First-principles data

Within rev-vdW-DF2//r2SCAN+rVV10, the reaction Si2H6(g) → SiH3* + SiH3* (dissociative adsorption) at the two atoms of one dimer (bare Si and bare Si) on Si(001)-(2×1):H with one C atom immediately below the reaction site, which is itself not part of the H coverage (2.36 nm² slab cell) (remark: r2SCAN+rVV10 missed its lab check on barriers; a lower path may exist) is found to have a surface reaction barrier from the adsorbed reactant, E_act of 0.53 eV, a TS energy vs. separated reactants of 0.07 eV, a reverse barrier of 2.57 eV and an effective energy barrier (largest climb from any state to any later state on the path) of 0.53 eV. Within r2SCAN, the Au_Ta defect in bcc tantalum metal (remark: the same calculation in PBEsol missed its lab check) is found to have a relaxation volume ΔV_rel of -2.0 Å^3, a biaxial strain coefficient of the formation energy, (110) plane, tensile strain positive of 24 meV/% and a strain derivative of the defect formation energy under uniaxial tension along [100] of 6 meV/%. Within r2SCAN + harmonic transition-state theory, migration of the C interstitial in purple gold (AuAl2) (Fm-3m, #225) (P_CH4 = P_H2 = 1 bar, hypothetical dilute solution with compound formation suppressed) (remark: not checked against measurements) is found to have a log₁₀[Φ/(atoms m⁻¹ s⁻¹)] at 100 °C of -39.5, a log₁₀[Φ/(atoms m⁻¹ s⁻¹)] at 400 °C of -9.1 and a log₁₀[Φ/(atoms m⁻¹ s⁻¹)] at 800 °C of 5.2. Within r2SCAN+rVV10//rev-vdW-DF2, the reaction H2* → 2 H* on Si-terminated tetragonal MoSi2(112) precovered with 16.9 F per nm² (simulation cell of 1.24 nm² in the surface plane) (remark: the same calculation in rev-vdW-DF2 missed its lab check on clean surfaces' barriers; the barrier may be too high, as the path starts above the reactants' lowest state; the surface itself rearranges; the layer rearranges into a higher form than its reference, and a lower one may exist; may include a further rebuilding of the surface; the saddle is mainly another motion than the bond's breaking; it binds differently on the clean surface) is found to have a transition-state energy relative to that on the clean surface, both referenced to the gas phase of 0.57 eV. Within harmonic transition-state theory on RPBE//rev-vdW-DF2, CHOH* -> HCO* + H* on RhSi(011) with the MnP structure, Si-terminated, in the b < a < c setting is found to have a log10(k_1/s⁻¹), forward step, T = 200 °C of 10.2, a log10(k_1/s⁻¹), forward step, T = 300 °C of 10.8, a log10(k_1/s⁻¹), forward step, T = 400 °C of 11.1 and a log10(k_rev/s⁻¹) at 300 °C, per site at unit coverages of 7.2. The reaction Hf(NMe2)4 → Hf(NMe2)3* + NMe2* (Hf(NMe2)4 = tetrakis(dimethylamido)hafnium) at a full inhibitor layer of 1-octanethiol (bound by OctSH → C8H17S* + ½ H2; 6.1 per nm²) on pristine Cu(111) (supercell area 1.48 nm², p_gas = 10 Pa) was studied in transition-state theory on optB88-vdW//r2SCAN+rVV10 (remark: not checked against measurements; a structure isn't fully relaxed; a surface atom is drawn up, over an unknown barrier; from a constrained structure, not a true saddle; its electronic state is in doubt; the final products' energy is unknown; with estimated vibrations), where its log10 of the site-normalised net rate (s⁻¹) at 150 °C, parallel reactions not considered equals -40.8, its log10 of the site-normalised net rate (s⁻¹) at 250 °C, parallel reactions not considered equals -34.1 and its log10 of the site-normalised net rate (s⁻¹) at 350 °C, parallel reactions not considered equals -29.4. The reaction [C2H3O2]* + Hf(NEtMe)4 → NEtMe* + [C2H3O2]Hf(NEtMe)3* (Hf(NEtMe)4 = tetrakis(ethylmethylamido)hafnium) at a full inhibitor layer of acetic acid (bound by AcOH + OH* → C2H3O2* + H2O; 6.7 per nm²), less one molecule per cell, on amorphous HfO2 with 6.7 OH/nm² (lateral cell area: 1.19 nm²) was studied in r2SCAN+rVV10 (remark: not checked against measurements; an unconfirmed saddle; one patch of a glass that a learned potential made), where its apparent activation energy relative to the separated reactants equals 0.94 eV. Within PBE0-D3(BJ) on r2SCAN+rVV10 geometries, the reaction In-O + HF → In-F + H-O of one molecule with one In-O bond in a-In2O3 (for one 2.18 Å In–O linkage taken as typical, its attacked In having 6 bonds to O and its outgoing O bridging 4 In at 102°, 104° and 128° to the linkage) (remark: the same calculation in r2SCAN+rVV10 missed its lab check on reaction energies; a learned potential made the glass; other bonds change too; the search is unsure in glasses with a metal; the molecule falls apart with no barrier) is found to have an E(product) − E(empty glass) − E(free molecule) of 0.14 eV. Rh3Te2 (Cmcm, #63) (r2SCAN-relaxed structure, a < c < b) was studied in HSE06 + Boltzmann transport with a constant relaxation time (remark: the same calculation in r2SCAN missed its lab check on Hall coefficients for a constant mean free path; the mean Hall coefficient's sign depends on the scattering that is assumed; so anisotropic that a polycrystal's value can lie far from the mean), where its low-field Hall coefficient R_0 for H ∥ a at T = 295 K equals -4.45 ×10⁻¹⁰ m³/C, its ordinary low-field Hall coefficient R_H for B ∥ b at 295 K (negative for electrons) equals 2.54 ×10⁻¹⁰ m³/C, its R_H (ordinary, B → 0, B ∥ c, T = 295 K, negative if electron-like) equals 1.24 ×10⁻¹⁰ m³/C and its ordinary Hall effect (OHE) coefficient averaged over orientations at 295 K (weak field, negative for electrons) equals -0.222 ×10⁻¹⁰ m³/C. A Ga atom (bonded to 4 O; 3.45 Å from the defect) at an O vacancy holding one H (charge -1; as H on metal; the missing O was bonded to 1 In, 1 Ga and 2 Zn; nearest metals Zn at 2.1 Å, In at 2.3 Å, Zn at 2.3 Å, Ga at 2.5 Å and Ga at 3.4 Å) in amorphous In-Ga-Zn oxide (In:Ga:Zn = 1:1:2) was studied in HSE06 on r2SCAN geometries (remark: such values missed their lab check; a learned potential made the glass; metals trap two of the electrons, and in HSE06 such forms are almost never as stable as charge +1; includes a lasting rearrangement of the glass), where its ⁷¹Ga quadrupolar coupling constant C_Q equals 29.1 MHz. the isolated neutral He–Mn diatomic system (lowest state found, referenced to the free atoms) was studied in scalar-relativistic r2SCAN (remark: not checked against measurements), where its V(r = 0.05 Å) equals 10024.6 eV, its V(r = 0.07 Å) equals 6345.2 eV, its V(r = 0.1 Å) equals 3755.2 eV, its V(r = 0.125 Å) equals 2649.3 eV, its V(r = 0.15 Å) equals 1965.8 eV and its V(r = 0.2 Å) equals 1179.3 eV. Within optB88-vdW//rev-vdW-DF2, a (110)-oriented surface of scandium trialuminide (Al3Sc) (Pm-3m, #221) (outer planes as cut: AlSc/Al2/AlSc/Al2 at depths of 0.0/1.4/2.9/4.3 Å) (remark: not checked against measurements) is found to have a specific surface energy (at mid-range chemical potentials) of 1.6 J/m2. Within LAK ΔSCF on r2SCAN geometries, an O atom (neighbours Zn at 1.94 Å (which has 4 O), Zn at 2.00 Å (5 O), Zn at 2.03 Å (5 O), In at 2.29 Å (6 O); 3.51 Å from the defect) at an O vacancy holding one H (charge -1; as H on metal; the missing O was bonded to 1 In, 1 Ga and 1 Zn; nearest metals Ga at 1.8 Å, Zn at 2.1 Å, In at 2.6 Å, Zn at 2.7 Å and Zn at 3.3 Å) in amorphous InGaZnO4 (remark: not checked against measurements; a learned potential made the glass; it may ionize in a larger cell; metals trap two of the electrons, and in HSE06 such forms are almost never as stable as charge +1; includes a lasting rearrangement of the glass; without the cell's charged background, about 0.2 eV higher per unit of positive charge) is found to have an O 1s BE shift vs. mean O BE of the defect-free film of -1.32 eV. Within ωB97X-D3(BJ), the transition state of the gas-phase protolysis WOCl4 + (CH3)3CNH2 → WO((CH3)3CNH)Cl3 + HCl (on the singlet potential energy surface) is found to have a d(W–Cl) of the breaking bond of 2.97 angstrom, a W–Cl Mayer BO (bond being broken) of 0.33, a d(H–N) of the breaking bond of 1.55 angstrom, a H–N Mayer BO (bond being broken) of 0.20, a forming W–N bond length of 2.04 angstrom and a Mayer bond order of the developing tungsten–nitrogen bond of 0.88. Within ωB97M-V//ωB97X-D3(BJ), gaseous PtO3 (name: platinum trioxide) (remark: the singlet is spin-contaminated, so the true gap is probably about twice this) is found to have a singlet energy relative to the triplet (without ZPE) of 0.36 eV. The (P_Si + F_i) complex in low quartz (silicon dioxide) (charge +1, spin 1/2, about C1 symmetry, nucleus: F with 1 Si at 1.64 Å, part of the defect, 3.49 Å from the atom with the most spin) was studied in HSE06 (remark: HSE06, which gave the structure, may spread the hole too far), where its N↑ − N↓ in the atom's Voronoi cell equals 0.006 electrons and its PAW-sphere p spin population of the atom equals 0.006 electrons. the gas-phase dissociative ionization e⁻ + SeH(vinyl) → SeH⁺ + C2H3 + 2 e⁻ was studied in CCSD(T)//ωB97X-D3(BJ) (remark: not checked against measurements), where its thermochemical threshold E_th(0 K) equals 12.82 eV. surface decomposition of SiHF2* to SiF2* + H* on the Si termination of CoSi2(111) was studied in harmonic transition-state theory on RPBE//rev-vdW-DF2, where its log10(k_1/s⁻¹), forward step, T = 200 °C equals 9.0, its log10(k_1/s⁻¹), forward step, T = 300 °C equals 9.6, its log10(k_1/s⁻¹), forward step, T = 400 °C equals 10.0 and its log10(k_rev/s⁻¹) at 300 °C, per site at unit coverages equals 8.2. Within HSE06 on r2SCAN geometries, an In atom (neighbours O at 2.13, 2.23, 2.24, 2.25, 2.26 and 2.29 Å; nearest metal Ga at 3.34 Å; 2.57 Å from the defect) at interstitial H (charge +1; as a hydroxyl; nearest metals In at 2.6 Å, Zn at 2.6 Å, In at 2.6 Å, In at 2.6 Å and In at 2.7 Å) in amorphous In-Ga-Zn oxide (In:Ga:Zn = 5:1:3) (remark: such values missed their lab check, which had only other elements; a learned potential made the glass) is found to have a ¹¹⁵In quadrupolar coupling constant C_Q of 136 MHz and an asymmetry parameter of the nuclear quadrupole interaction of 0.19. SiClF3 adsorbed on Ni/Si-terminated NiSi(010) (axes b < a < c) was studied in rev-vdW-DF2, where its fluorine–silicon bond length in the adsorbate equals 1.58 angstrom and its silicon–chlorine bond length in the adsorbate equals 2.02 angstrom. the splitting of CHCCC* into CHC* and C2* on the Al3Ta(110) surface with aluminum as the outermost layer was studied in harmonic transition-state theory on optB88-vdW//rev-vdW-DF2 (remark: the same calculation in rev-vdW-DF2 missed its lab check on barriers), where its log10(k_1/s⁻¹), forward step, T = 200 °C equals -4.4, its log10(k_1/s⁻¹), forward step, T = 300 °C equals -1.4, its log10(k_1/s⁻¹), forward step, T = 400 °C equals 0.8 and its log10(k_rev/s⁻¹) at 300 °C, per site at unit coverages equals 2.6. gaseous AsH2(SiMe3) (name: (trimethylsilyl)arsine) was studied in ωB97X-D3(BJ), where its Hirshfeld charge q(As) equals -0.04 e, its Hirshfeld charge of each terminal hydrogen attached directly to the central arsenic equals -0.02 e and its Hirshfeld charge on the trimethylsilyl ligand equals 0.07 e. Within transition-state theory on HSE06-D3(BJ)//r2SCAN+rVV10, H2 adsorbed on a full inhibitor layer of acetic acid (bound by AcOH + OH* → C2H3O2* + H2O; 5.4 per nm²) on amorphous Al2O3 with 7.2 OH/nm² (supercell area 1.11 nm², p_gas = 10 Pa) (remark: r2SCAN+rVV10 missed its lab check on layers' densities and losses; one patch of a glass that a learned potential made; the reference surface relaxed to a lower form; the slab has a lower form) is found to have a log10(equilibrium coverage) of the molecularly adsorbed species at 250 °C, as a fraction of sites and with reactions neglected of -7.8. TaI3/TaSi2(10-12) (Si-terminated) was studied in RPBE//rev-vdW-DF2 (remark: the same calculation in rev-vdW-DF2 missed its lab check on binding energies; the surface itself rearranges), where its ΔG of adsorption at 200 °C and a pressure of 10 Pa, harmonic adsorbate model equals -1.96 eV, its ΔG of adsorption at 300 °C and a pressure of 10 Pa, harmonic adsorbate model equals -1.65 eV and its ΔG of adsorption at 400 °C and a pressure of 10 Pa, harmonic adsorbate model equals -1.34 eV.